First-principles data

Calculations on MnCa₄N₄ (space group P-1) with HSE yield a calculated minimum direct band gap of 1.38 eV. Calculations on Nb₉O₂₅As (space group C2) with r²SCAN yield a calculated minimum direct band gap of 2.87 eV. With HSE, we obtain for AuAlS2 (space group P63/mmc) a calculated minimum direct band gap of 2.72 eV, a calculated SOC-corrected band gap of 2.37 eV and a calculated min. direct gap (incl. SOC) of 2.54 eV. Calculations on MoCsO₂Cl₃ (space group Imma) with HSE yield a calculated minimum direct band gap of 2.88 eV and a calculated SOC-corrected band gap of 2.88 eV. Calculations on TlLiNaBr₃ (space group P2₁/m) with r2SCAN+rVV10 yield a calculated minimum direct band gap of 4.03 eV and a calculated SOC-corrected band gap of 3.72 eV. With HSE, we obtain for Ac₂TeS₂ (space group P-3m1) a calculated minimum direct band gap of 3.38 eV, a calculated SOC-corrected band gap of 2.97 eV and a calculated min. direct gap (incl. SOC) of 3.21 eV. With HSE, we obtain for LiNaSbCl₆ (space group P-31c) a calculated minimum direct band gap of 2.62 eV and a calculated SOC-corrected band gap of 0.80 eV. With HSE, we obtain for ZrCoCa₂O₆ (space group P2₁/c) a calculated minimum direct band gap of 2.75 eV. Calculations on C10H7F3N2O2S (space group P-1) with r2SCAN+rVV10 yield a calculated minimum direct band gap of 2.91 eV. With r²SCAN, we obtain for MgAgLiCl₄ (space group Imma) a calculated minimum direct band gap of 3.86 eV. With r2SCAN+rVV10, we obtain for ZnHgSe₂ (space group R3m) a calculated minimum direct band gap of 0.23 eV and a calculated SOC-corrected band gap of 0.12 eV. Calculations on Li3PtIn3O8 (space group R-3m) with HSE yield a calculated minimum direct band gap of 3.73 eV, a calculated SOC-corrected band gap of 3.52 eV and a calculated min. direct gap (incl. SOC) of 3.52 eV. Calculations on K₂Cu(C₂O₄)₂·4H₂O (space group P2₁/c) with r2SCAN+U+rVV10 yield a calculated minimum direct band gap of 2.85 eV. With r2SCAN+rVV10, we obtain for HoI₂Br (space group C2/m) (remark: 4f levels left out) a calculated minimum direct band gap of 3.17 eV, a calculated SOC-corrected band gap of 2.99 eV and a calculated min. direct gap (incl. SOC) of 3.03 eV. With HSE, we obtain for BiCuCa (space group P6₃/mmc) a calculated minimum direct band gap of 0.40 eV and a calculated SOC-corrected band gap of 0.00 eV. Calculations on CuBaAs₂O₇ (space group P2₁/c) with r²SCAN yield a calculated minimum direct band gap of 1.94 eV. With HSE, we obtain for CsAsP2O8 (space group R-3) a calculated minimum direct band gap of 5.62 eV and a calculated SOC-corrected band gap of 5.48 eV. Calculations on C₉H₂₁Bi (space group Pc) with HSE yield a calculated minimum direct band gap of 4.70 eV, a calculated SOC-corrected band gap of 4.42 eV and a calculated min. direct gap (incl. SOC) of 4.43 eV. Calculations on RbInNpCl6 (space group P42nm) with HSE yield a calculated minimum direct band gap of 2.41 eV. Calculations on Pb4Os6O19 (space group I23) with HSE yield a calculated minimum direct band gap of 0.99 eV. Calculations on Mn3O(PO4)3 (space group P21/m) with HSE yield a calculated minimum direct band gap of 0.91 eV. With r²SCAN, we obtain for ZnLiRbS₂ (space group I-4m2) a calculated minimum direct band gap of 3.13 eV. Calculations on Ag₅Li₃F₈ (space group R-3m) with r²SCAN yield a calculated minimum direct band gap of 0.12 eV. With HSE, we obtain for In₃BF₆ (space group Cmcm) a calculated minimum direct band gap of 3.04 eV and a calculated SOC-corrected band gap of 2.55 eV.